Within r²SCAN, 3C-SiC (F-43m) with Tl on 1.56% of the C sites (7.6×10²⁰ cm⁻³) (periodic array of neutral dopants, at the undoped r2SCAN lattice, no spin-orbit coupling) (remark: not checked against measurements; its carriers are neither clearly free nor bound) is found to have a calculated average energy above E_V of the second-lowest minority-spin defect band in the gap of 1.78 eV, a calculated second-lowest minority-spin in-gap impurity band bottom relative to the VBM of 1.64 eV, a calculated maximum energy of the second-lowest minority-spin in-gap impurity band above the VBM of 1.95 eV, a fractional occupancy of the second-lowest impurity band in the band gap, minority spin of 63 %, a Tl weight of the second-lowest minority-spin in-gap impurity band of 30 % and a projected weight on the thallium dopant's neighbours of the second-lowest minority-spin impurity band in the band gap of 24 %.

Within TASK on r²SCAN+rVV10 geometries, HfS2(P-3m1):As_S 2.08%, 6.2×10²⁰ cm⁻³ (bulk layered crystal, periodic array of neutral dopants, at the undoped r2SCAN+rVV10 lattice, no spin-orbit coupling) (remark: not checked against measurements; the valence band edge is ill-defined) is found to have a calculated average energy above E_V of the second-lowest minority-spin defect band in the gap of 0.88 eV, a calculated second-lowest minority-spin in-gap impurity band bottom relative to the VBM of 0.83 eV, a calculated maximum energy of the second-lowest minority-spin in-gap impurity band above the VBM of 0.92 eV, a fractional occupancy of the second-lowest impurity band in the band gap, minority spin of 0.0 %, an As weight of the second-lowest minority-spin in-gap impurity band of 37 % and a projected weight on the arsenic dopant's neighbours of the second-lowest minority-spin impurity band in the band gap of 23 %.

O_P-doped InAlP2 (P-4m2) at 3.12% site fraction, 6.8×10²⁰ O/cm³ (ordered alloy, periodic array of neutral dopants, at the undoped r2SCAN lattice, no spin-orbit coupling) was studied in TASK on r²SCAN geometries (remark: not checked against measurements), where its calculated average energy above E_V of the second-lowest minority-spin defect band in the gap equals 2.68 eV, its calculated second-lowest minority-spin in-gap impurity band bottom relative to the VBM equals 2.36 eV, its calculated maximum energy of the second-lowest minority-spin in-gap impurity band above the VBM equals 2.85 eV, its fractional occupancy of the second-lowest impurity band in the band gap, minority spin equals 0.0 %, its O weight of the second-lowest minority-spin in-gap impurity band equals 2 % and its projected weight on the oxygen dopant's neighbours of the second-lowest minority-spin impurity band in the band gap equals 39 %.